Relaxed structures from a DFT study of Fe on Mg's site in MgO (Fm-3m)

They can include metastable forms and reference structures, such as a clean host or a free molecule. Learned potentials proposed many of the starting structures, and made any amorphous part.

A periodic cell (FeMg79O80, net moment 4 μB), relaxed in HSE06:
160
Lattice="4.2038 8.4076 -8.4076 8.4076 8.4076 4.2038 8.4076 -8.4076 4.2038" pbc="T T T"
Mg 4.204 6.293 -6.31
O 6.304 6.307 -6.309
Mg 6.318 8.408 -6.31
O 8.402 2.107 -4.205
Mg 10.512 2.1 -4.205
O 2.102 4.204 -4.205
Mg 4.204 4.203 -4.204
O 6.305 4.206 -4.205
Mg 8.407 4.205 -4.205
O 10.505 4.211 -4.204
O 4.204 6.307 -4.208
Mg 6.306 6.306 -4.206
O 8.406 6.307 -4.205
Mg 10.508 6.308 -4.205
O 6.304 8.408 -4.208
Mg 8.409 8.408 -4.205
O 10.51 8.408 -4.203
O 8.406 10.508 -4.205
Mg 10.508 10.507 -4.205
O 10.505 12.604 -4.204
Mg 6.306 0 -2.103
O 8.402 0 -2.1
Mg 10.498 0 -2.106
O 12.612 0 -2.107
O 2.101 2.101 -2.101
Mg 4.206 2.103 -2.101
O 6.306 2.104 -2.103
Mg 8.406 2.103 -2.105
O 10.511 2.101 -2.105
Mg 12.612 2.115 -2.106
O 14.712 2.101 -2.105
O 4.205 4.205 -2.104
Mg 6.306 4.205 -2.103
O 8.408 4.205 -2.102
Mg 10.509 4.206 -2.104
O 12.611 4.211 -2.099
Mg 14.714 4.206 -2.105
O 6.306 6.307 -2.103
Mg 8.407 6.306 -2.103
O 10.509 6.308 -2.101
Mg 12.611 6.308 -2.101
O 14.713 6.307 -2.103
Mg 16.814 6.305 -2.101
Mg 6.306 8.408 -2.103
O 8.407 8.408 -2.103
Mg 10.51 8.408 -2.102
O 12.611 8.408 -2.101
Mg 14.712 8.408 -2.104
Mg 8.407 10.51 -2.103
O 10.509 10.507 -2.101
Mg 12.611 10.507 -2.101
O 14.713 10.508 -2.103
Mg 16.814 10.51 -2.101
Mg 10.509 12.609 -2.104
O 12.611 12.604 -2.099
Mg 14.714 12.61 -2.105
Mg 6.308 -2.104 -0.001
O 8.409 -2.101 -0.003
Mg 10.51 -2.102 -0.003
Fe 0 0 -0.001
O 2.159 0 -0.001
Mg 4.22 0 -0.001
O 6.308 0 0
Mg 8.407 0 -0.002
O 10.511 0 -0.005
Mg 12.612 0 0.004
Mg 2.1 2.1 -0.001
O 4.21 2.107 -0.001
Mg 6.308 2.104 -0.001
O 8.409 2.101 -0.003
Mg 10.51 2.102 -0.003
O 12.612 2.1 -0.004
Mg 14.713 2.102 -0.003
Mg 4.205 4.205 -0.001
O 6.308 4.206 0
Mg 8.408 4.203 -0.001
O 10.51 4.204 -0.001
Mg 12.611 4.205 0
O 14.712 4.202 -0.001
Mg 16.815 4.203 -0.001
Mg 6.307 6.306 0.001
O 8.408 6.307 0.002
Mg 10.51 6.306 0.001
O 12.611 6.306 0.001
Mg 14.712 6.303 -0.001
O 16.81 6.301 -0.001
Mg 18.92 6.308 -0.001
Mg 8.408 8.408 -0.005
O 10.508 8.408 0.003
Mg 12.613 8.408 0
O 14.712 8.408 -0.001
Mg 16.8 8.408 -0.001
O 18.861 8.408 -0.001
Mg 10.51 10.509 0.001
O 12.611 10.509 0.001
Mg 14.712 10.512 -0.001
O 4.204 -4.204 2.101
Mg 6.306 -4.202 2.103
O 8.409 -4.196 2.097
Mg 10.511 -4.201 2.102
Mg 4.206 -2.103 2.099
O 6.307 -2.101 2.101
Mg 8.409 -2.1 2.099
O 10.511 -2.1 2.099
Mg 12.612 -2.102 2.101
O 4.21 0 2.105
Mg 6.308 0 2.102
O 8.409 0 2.099
Mg 10.51 0 2.1
O 12.613 0 2.101
Mg 4.206 2.103 2.099
O 6.307 2.101 2.101
Mg 8.409 2.1 2.099
O 10.511 2.1 2.099
Mg 12.612 2.102 2.101
O 14.714 2.1 2.101
O 4.204 4.204 2.101
Mg 6.306 4.202 2.103
O 8.409 4.197 2.097
Mg 10.511 4.201 2.102
O 12.612 4.202 2.1
Mg 14.714 4.202 2.101
O 16.815 4.202 2.102
O 6.308 6.307 2.103
Mg 8.408 6.293 2.104
O 10.509 6.307 2.103
Mg 12.613 6.304 2.103
O 14.714 6.304 2.101
Mg 16.814 6.304 2.099
O 18.919 6.307 2.099
O 8.408 8.408 2.105
Mg 10.522 8.408 2.105
O 12.618 8.408 2.098
O 8.408 -6.248 4.203
Mg 8.408 -4.187 4.203
O 10.515 -4.197 4.203
O 8.408 -2.098 4.203
Mg 10.512 -2.1 4.203
O 12.614 -2.1 4.203
Mg 8.408 0 4.203
O 10.51 0 4.201
Mg 12.611 0 4.203
O 14.716 0 4.206
O 8.408 2.098 4.203
Mg 10.512 2.1 4.203
O 12.614 2.1 4.203
Mg 14.714 2.102 4.204
O 16.816 2.1 4.206
Mg 8.408 4.187 4.203
O 10.515 4.197 4.203
Mg 12.613 4.203 4.203
O 14.715 4.202 4.203
Mg 16.816 4.205 4.202
O 8.408 6.248 4.203
Mg 10.508 6.308 4.203
O 12.618 6.301 4.203
O 12.606 0 6.301
Mg 14.702 0 6.308
O 14.715 2.101 6.307
Mg 16.816 2.115 6.308

A periodic cell (FeMg79O80, net moment 4 μB), relaxed in HSE06:
160
Lattice="4.2038 8.4076 -8.4076 8.4076 8.4076 4.2038 8.4076 -8.4076 4.2038" pbc="T T T"
Mg 4.204 6.293 -6.31
O 6.304 6.307 -6.309
Mg 6.318 8.408 -6.31
O 8.402 2.107 -4.205
Mg 10.513 2.1 -4.205
O 2.102 4.204 -4.205
Mg 4.204 4.203 -4.204
O 6.305 4.206 -4.205
Mg 8.407 4.205 -4.205
O 10.505 4.211 -4.205
O 4.204 6.307 -4.208
Mg 6.306 6.306 -4.206
O 8.406 6.307 -4.205
Mg 10.508 6.308 -4.205
O 6.304 8.408 -4.208
Mg 8.409 8.408 -4.205
O 10.51 8.408 -4.204
O 8.406 10.508 -4.205
Mg 10.508 10.508 -4.205
O 10.505 12.605 -4.205
Mg 6.306 0 -2.103
O 8.402 0 -2.1
Mg 10.498 0 -2.106
O 12.612 0 -2.107
O 2.101 2.101 -2.101
Mg 4.206 2.103 -2.101
O 6.306 2.104 -2.103
Mg 8.407 2.103 -2.105
O 10.511 2.101 -2.105
Mg 12.612 2.115 -2.106
O 14.712 2.101 -2.105
O 4.205 4.206 -2.104
Mg 6.306 4.205 -2.103
O 8.408 4.206 -2.102
Mg 10.509 4.206 -2.104
O 12.611 4.211 -2.099
Mg 14.714 4.206 -2.105
O 6.306 6.307 -2.103
Mg 8.408 6.306 -2.103
O 10.509 6.308 -2.101
Mg 12.611 6.308 -2.101
O 14.713 6.307 -2.103
Mg 16.814 6.305 -2.101
Mg 6.306 8.408 -2.103
O 8.407 8.408 -2.103
Mg 10.51 8.408 -2.102
O 12.611 8.408 -2.101
Mg 14.712 8.408 -2.104
Mg 8.408 10.51 -2.103
O 10.509 10.507 -2.101
Mg 12.611 10.507 -2.101
O 14.713 10.509 -2.103
Mg 16.814 10.51 -2.101
Mg 10.509 12.609 -2.104
O 12.611 12.604 -2.099
Mg 14.714 12.61 -2.105
Mg 6.308 -2.104 -0.001
O 8.409 -2.101 -0.003
Mg 10.51 -2.102 -0.003
Fe 0.001 0 -0.001
O 2.159 0 -0.001
Mg 4.22 0 -0.001
O 6.308 0 -0.001
Mg 8.407 0 -0.002
O 10.512 0 -0.005
Mg 12.612 0 0.004
Mg 2.1 2.1 -0.001
O 4.21 2.107 -0.001
Mg 6.308 2.104 -0.001
O 8.409 2.101 -0.003
Mg 10.51 2.102 -0.003
O 12.612 2.1 -0.004
Mg 14.713 2.102 -0.003
Mg 4.205 4.205 -0.001
O 6.308 4.206 -0.001
Mg 8.409 4.203 -0.002
O 10.51 4.204 -0.001
Mg 12.611 4.205 0
O 14.712 4.202 -0.001
Mg 16.815 4.203 -0.001
Mg 6.307 6.306 0
O 8.408 6.307 0.002
Mg 10.51 6.306 0.001
O 12.611 6.307 0.001
Mg 14.712 6.303 -0.001
O 16.81 6.301 -0.001
Mg 18.92 6.308 -0.001
Mg 8.408 8.408 -0.006
O 10.509 8.408 0.003
Mg 12.613 8.408 0
O 14.712 8.408 -0.002
Mg 16.8 8.408 -0.001
O 18.861 8.408 -0.001
Mg 10.51 10.51 0.001
O 12.611 10.509 0.001
Mg 14.712 10.512 -0.001
O 4.204 -4.204 2.101
Mg 6.306 -4.202 2.103
O 8.409 -4.196 2.097
Mg 10.511 -4.201 2.102
Mg 4.206 -2.102 2.099
O 6.307 -2.101 2.101
Mg 8.409 -2.1 2.099
O 10.511 -2.1 2.099
Mg 12.612 -2.102 2.101
O 4.21 0 2.105
Mg 6.308 0 2.102
O 8.409 0 2.099
Mg 10.51 0 2.1
O 12.613 0 2.101
Mg 4.206 2.103 2.099
O 6.307 2.101 2.101
Mg 8.409 2.1 2.099
O 10.511 2.1 2.099
Mg 12.612 2.102 2.101
O 14.714 2.101 2.101
O 4.204 4.204 2.101
Mg 6.306 4.202 2.103
O 8.409 4.197 2.097
Mg 10.511 4.201 2.102
O 12.612 4.202 2.1
Mg 14.714 4.203 2.101
O 16.815 4.202 2.102
O 6.308 6.307 2.103
Mg 8.408 6.293 2.104
O 10.509 6.307 2.103
Mg 12.613 6.305 2.103
O 14.714 6.304 2.101
Mg 16.814 6.305 2.099
O 18.919 6.307 2.099
O 8.408 8.408 2.104
Mg 10.522 8.408 2.104
O 12.618 8.408 2.098
O 8.408 -6.248 4.203
Mg 8.408 -4.187 4.203
O 10.515 -4.197 4.202
O 8.408 -2.098 4.203
Mg 10.512 -2.1 4.203
O 12.614 -2.1 4.203
Mg 8.408 0 4.203
O 10.51 0 4.201
Mg 12.611 0 4.203
O 14.716 0 4.206
O 8.408 2.098 4.203
Mg 10.512 2.1 4.203
O 12.614 2.1 4.203
Mg 14.714 2.102 4.204
O 16.816 2.1 4.206
Mg 8.408 4.187 4.203
O 10.515 4.197 4.202
Mg 12.613 4.203 4.203
O 14.715 4.202 4.203
Mg 16.816 4.205 4.202
O 8.408 6.248 4.203
Mg 10.508 6.308 4.203
O 12.618 6.301 4.203
O 12.606 0 6.301
Mg 14.702 0 6.308
O 14.716 2.101 6.307
Mg 16.816 2.115 6.308
